formula & space group & case & functional & remark & result & measured \\
\hline
ZrSr2O2Se2 & I4/mmm & cell parameters taken from Sr2ZrO2S2 & HSE06 & - & mean nearest-neighbour (NN) spacing 2.478 Å; d_avg (Se site to first-shell neighbours) 2.662 Å & - \\
phosphoric acid & Cm & at a pressure of 1 GPa & HSE06+BSE & - & exciton binding energy (lowest direct state) 1.274 eV; lowest bright exciton energy 7.012 eV; refractive index n at 589 nm with electron-hole interaction 1.616 & H3PO4 (P21/c) at ambient pressure: refractive index 1.504 (at 589 nm, middle principal value) \\
In3LaY4O12 & P-1 & - & G0W0+BSE & - & refractive index n at 589 nm with electron-hole interaction 2.135 & - \\
TcAg2F6 & P-3m1 & cell parameters taken from Na2TcF6 & r²SCAN & - & mean nearest-neighbour (NN) spacing 2.065 Å; average of the 3 shortest interatomic distances from the Ag site 2.519 Å & - \\
GaNi2Mg & Fm-3m & cell parameters taken from MgPd2Ga & PBEsol+DMFT & - & largest long-lived d-shell local moment in the paramagnetic state 0.121 μ_B; largest instantaneous d-shell moment m_inst 0.952 μ_B; effective mass enhancement 1.483 & - \\
Ag5SbS4 & C2/m & +1% uniaxial strain along [100] & r²SCAN & - & unit-cell parameter a 16.21 Å; b-axis length 3.901 Å; unit-cell parameter c 6.562 Å; ρ_calc 6.502 g cm⁻³; mean nearest-neighbour (NN) spacing 2.576 Å; shortest bond length from S to its first coordination sphere 2.497 Å & unstrained Ag5SbS4 (stephanite, Cmc21): density 6.28 g/cm³ (calculated from X-ray cell) \\
Mg2TaN3 & C2/c & +1.5% uniaxial strain along [010] & mBEEF & - & average electron effective mass 0.64 m₀ & - \\
SnHgPb2S4 & Pmm2 & - & SCAN & - & reflectivity R(λ = 589 nm) 44.77 %; 589 nm extinction coefficient 1.764; 193 nm refractive index 1.118; 193 nm extinction coefficient 1.657 & - \\
Sn3Si3N8 & R3 & - & PET-OMat-S (machine-learned potential) & - & formation energy from the elements -0.26 eV/atom & - \\
Ca3W2O7 & I4/mmm & - & r2SCAN+rVV10 & doubtful: it includes the strain energy of another functional's geometry & formation energy from the elements -2.64 eV/atom & - \\
ordered GaP0.75As0.25 & I-42m & cell parameters taken from Ga4P3Sb & PBEsol & - & photon energy at which the absorption coefficient reaches 10 μm⁻¹ 2.080 eV; reflectivity R(λ = 589 nm) 42.05 %; 589 nm refractive index 4.628; 589 nm extinction coefficient 0.520; 193 nm refractive index 1.072; 193 nm extinction coefficient 2.653 & - \\
CrWN2 & Cm & -2.25% biaxial strain in the (001) plane & r²SCAN & - & net magnetization 0.00 μB per atom & - \\
NbSi & Cmmm & - & r²SCAN & - & N(E) within ~0.2 eV of EF 0.477 states/eV per atom; mean magnitude of the group velocity on the Fermi surface 7.912 10⁵ m/s; polycrystalline shear modulus in the Voigt-Reuss-Hill approximation 84.93 GPa; polycrystalline Young's modulus (Hill) 218.9 GPa; Poisson's ratio νH in the Hill approximation 0.289; longitudinal wave speed cL in a polycrystal 6.678 km/s & - \\
IrLa4O7 & C2/m & uniaxial strain ∥ [010]: -4.5%, transverse dimensions constant & r²SCAN & - & N(E) within ~0.4 eV of EF 0.118 states/eV per atom; total energy per atom referenced to zero strain 34.04 meV atom⁻¹; stress along the uniaxial loading direction (positive for tension) -16.15 GPa & - \\
Co8Ta3Ti & P3m1 & - & PBEsol & - & formation energy from the elements -0.28 eV/atom & - \\
BiTiCa2Se6 & R-3 & - & HSE06 & doubtful: the average over energy may be far from the value at the Fermi level itself, and can even change the other way & N(E) within ~0.2 eV of EF 0.482 states/eV per atom & - \\
magnesium dodecaboride & - & freestanding sheet & LDA & - & work function φ 5.92 eV & - \\
AlB2-type tantalum diboride & P6/mmm & uniaxial strain ∥ [11-20]: +3.6% & r²SCAN & - & N(E) within ~0.2 eV of EF 0.317 states/eV per atom; mean magnitude of the group velocity on the Fermi surface 8.997 10⁵ m/s; total energy per atom referenced to zero strain 17.05 meV atom⁻¹; stress along the uniaxial loading direction (positive for tension) 16.05 GPa & - \\
NiZrGe4 & P4/mmm & +1% (001) biaxial strain & r²SCAN & - & volume 17.9 Å3/atom & - \\
Cu3Ti2Hf2 & P3m1 & - & PET-MAD-S 1.6 (machine-learned potential) & - & volume 15.8 Å3/atom & - \\
WSc6O12 & R-3 & uniaxial strain ∥ [1-100]: +2%, transverse dimensions constant & r²SCAN & doubtful & average electron effective mass 4.72 m₀ & - \\
TiScNO2 & Imma & - & r²SCAN & - & photon energy at which the absorption coefficient reaches 10 μm⁻¹ 2.081 eV; reflectivity R(λ = 589 nm) 31.04 %; 589 nm refractive index 3.439; 589 nm extinction coefficient 0.492; 193 nm refractive index 2.116; 193 nm extinction coefficient 1.645 & - \\
AuScSr2O6 & Fm-3m & - & GW (G₀W₀@r2SCAN) & - & calculated direct band gap 3.560 eV & - \\
Ga2Co2Se5 & P-3m1 & at a pressure of 3 GPa & r2SCAN+rVV10 & doubtful & N(E) within ~0.2 eV of EF 0.195 states/eV per atom & - \\